Relaxed structures from a DFT study of 4H-SiC (P63mc) with S on 6.25% of the Si sites (3.0×10²¹ cm⁻³); periodic array of neutral dopants, site beside 4 C (quasi-cubic), at the undoped r2SCAN lattice

They can include metastable forms, forms that only their symmetry keeps from distorting, and reference structures, such as a clean host or a free molecule. Many lattices were held, and may come from another functional.

A doped cell (16 C, 1 S and 15 Si atoms), relaxed in r2SCAN on the undoped crystal's lattice:
32
Lattice="6.1556 0 0 -3.0778 5.3309 0 0 0 10.0772" pbc="T T T"
Si 0.019 0.011 0.043
Si -1.537 2.666 0.004
C 0.08 0.046 1.848
C 3.032 0.013 1.888
C 1.527 2.619 1.888
C -1.537 2.666 1.883
Si -0.024 1.72 2.504
Si 3.113 1.797 2.531
Si -1.6 4.45 2.504
S 1.046 4.158 2.72
C -0.014 1.764 4.407
C 3.071 1.773 4.42
C -1.557 4.436 4.407
C 1.498 4.419 4.433
Si 0.002 0.001 5.009
Si -1.539 2.666 5.038
Si 3.026 0.001 5.063
Si 1.514 2.62 5.063
C 3.081 0 6.932
C -1.536 2.667 6.925
C 1.541 2.668 6.932
C 3.073 5.328 6.91
Si 1.54 0.889 7.562
Si 4.626 0.892 7.56
Si 0 3.554 7.564
Si 3.085 3.56 7.56
C 1.562 0.902 9.446
C 4.639 0.894 9.446
C 3.094 3.57 9.446
C 0.011 3.56 9.46
Si 3.106 0.011 10.058
Si 1.563 2.684 10.058

A doped cell (16 C, 1 S and 15 Si atoms), relaxed in r2SCAN on the undoped crystal's lattice:
32
Lattice="6.1556 0 0 -3.0778 5.3309 0 0 0 10.0772" pbc="T T T"
Si -1.528 2.672 0.01
S 3.053 5.316 0.14
C 1.492 2.625 1.879
C 4.581 2.645 1.891
C -0.059 5.31 1.879
C 2.974 5.271 1.932
Si -0.043 1.762 2.533
Si 3.036 1.753 2.52
Si -1.573 4.412 2.533
Si 1.448 4.39 2.539
C -0.025 1.761 4.418
C 3.054 1.763 4.409
C -1.566 4.429 4.418
C 1.518 4.431 4.403
Si 1.52 2.667 5.032
Si -0.008 5.313 5.032
Si 4.588 2.649 5.054
Si 3.059 5.32 5.061
C 1.537 2.704 6.888
C 0.032 5.311 6.888
C 0.034 0.02 6.952
C 4.604 2.658 6.953
Si 1.63 0.941 7.526
Si -0.001 3.553 7.542
Si 4.629 0.874 7.573
Si 3.072 3.571 7.573
C 2.018 1.165 9.24
C -0.003 3.552 9.443
C 4.667 0.84 9.514
C 3.061 3.622 9.514
Si 3.096 0.004 10.059
Si 1.552 2.679 10.059

A doped cell (Si15C16S), relaxed in r2SCAN on the undoped crystal's lattice:
{"group": "P3m1", "cell": {"a": 6.156, "c": 10.077}, "sites": [["C", "1a", 0, 0, 0.1878], ["C", "1a", 0, 0, 0.6871], ["C", "1b", "1/3", "2/3", 0.935], ["C", "1c", "2/3", "1/3", 0.4475], ["C", "3d", 0.0015, 0.5008, 0.6883], ["C", "3d", 0.0131, 0.5066, 0.183], ["C", "3d", 0.1665, 0.333, 0.4397], ["C", "3d", 0.3315, 0.1658, 0.9369], ["S", "1c", "2/3", "1/3", 0.1954], ["Si", "1a", 0, 0, 0.5013], ["Si", "1a", 0, 0, 0.9984], ["Si", "1b", "1/3", "2/3", 0.7487], ["Si", "3d", 0.0007, 0.5004, 0.9943], ["Si", "3d", 0.1647, 0.3294, 0.2552], ["Si", "3d", 0.3333, 0.1667, 0.7486], ["Si", "3d", 0.5028, 0.0056, 0.5003]]}
